Calculated properties

Crystal	Symmetry	Functional	Remark	Heat of formation [eV/atom]
Ta5Pt	Cmmm, no. 65	DFT-PBEsol	-	-0.23
YLuSb2O8	C2, no. 5	DFT (LDA)	doubtful: it includes the strain energy of another functional's geometry	-2.73